Formula	Symmetry	Case	Method	Result
MgS₃Zn₂	Cmc2₁, No. 36	-	r2SCAN	E_form -1.21 eV/atom
Mg₂Se₄Sn	I4̄2m, No. 121	on the lattice of Mg2GeSe4	DD-r2SCANH	computed direct gap Eg,dir 3.259 eV